Simulation summary

compound & case & functional & remark & result \\
\hline
free-standing (110) slab of tetragonal (P42/nmc) ZrO2 with 2 cation layers & planes indexed in a 3.6 Å × 3.6 Å × 5.2 Å cell, no surface passivation, after symmetry-constrained in-plane cell relaxation, using pre-relaxation areas & r²SCAN+rVV10 & not checked against measurements; the film left that phase as it relaxed, and what it became depends on the search; the k-mesh can miss a band edge & E_vac − E_VBM averaged over both surfaces 6.12 eV; E_ea averaged over the two sides 4.00 eV; theoretical band gap E_g (counting any surface states) 2.13 eV \\
free-standing (001) nanosheet of β-Ga2O3 (C2/m) containing 2 layers of cations & Miller indices referred to a 12.2 × 3.0 × 5.8 Å cell, clean surface & HSE06 on r²SCAN+rVV10 geometries & not checked against measurements; the film left that phase as it relaxed, and what it became depends on the search; the k-mesh can miss a band edge & E_vac − E_VBM averaged over both surfaces 7.89 eV; E_ea averaged over the two sides 4.76 eV; theoretical band gap E_g (counting any surface states) 3.13 eV \\
slab model of the antipolar orthorhombic Pbca Hf0.5Zr0.5O2 (100) surface (free-standing, 6 cation layers) & orientation given for a 10.0 Å × 5.2 Å × 5.1 Å cell, alternating hafnium and zirconium planes, biaxial strain ε = +3%, bare surfaces & HSE06 on r²SCAN+rVV10 geometries & this method missed its lab check; the k-mesh can miss a band edge & ionisation energy I from bulk E_v (mean of top and bottom faces) 8.72 eV \\
slab model of the antipolar orthorhombic Pbca HfO2 (100) surface (free-standing, 6 cation layers) & 10.0 × 5.2 × 5.0 Å cell setting, bare surfaces, lateral lattice parameters relaxed, areas from the unrelaxed slab & HSE06 on r²SCAN+rVV10 geometries & not checked against measurements; the k-mesh can miss a band edge & E_vac − E_VBM averaged over both surfaces 8.21 eV; E_ea averaged over the two sides 2.85 eV; theoretical band gap E_g (counting any surface states) 5.36 eV \\
slab model of the orthorhombic Pca21 Hf0.5Zr0.5O2 (001) surface (free-standing, 6 cation layers) & polar axis c, Hf and Zr in alternate planes, 1×2 cell, with 2 × (OH⁻ added on the positive face and H⁺ added on the negative face), doped with 2 La for Hf and 1 O vacancy per 53 Å² cell, dopants in the middle layers & r²SCAN+rVV10 & not checked against measurements; the doped film is only metastable; sensitive to the arrangement of H; the k-mesh can miss a band edge & ionization potential E_vac − E_VBM at the positively polarized surface 6.77 eV; ionization energy of the negative polar surface 5.90 eV; electron affinity of the positive polar surface 2.69 eV; electron affinity E_vac − E_C on the side with negative bound polarization charge 1.82 eV; theoretical band gap E_g (counting any surface states) 4.08 eV \\
free-standing rock-salt (Fm-3m) GaN(100) slab with 5 cation layers & no adsorbates & HSE06 on r²SCAN+rVV10 geometries & this method missed its lab check; the k-mesh can miss a band edge & ionisation energy I from bulk E_v (mean of top and bottom faces) 5.17 eV \\
a free-standing (110) film of 5 cation layers cut from zinc blende (F-43m) AlN & indexed on a 4.4 × 4.4 × 4.4 Å cell, bare & HSE06 on r²SCAN+rVV10 geometries & this method missed its lab check; the k-mesh can miss a band edge & ionisation energy I from bulk E_v (mean of top and bottom faces) 7.04 eV \\
c-CeO2(110) (fluorite, Fm-3m, free-standing slab, 8 cation layers) & biaxial strain ε = -2%, bare surfaces & one-shot HSE06 on r²SCAN+rVV10 orbitals and geometries & not checked against measurements; the k-mesh can miss a band edge & E_vac − E_VBM averaged over both surfaces 5.59 eV \\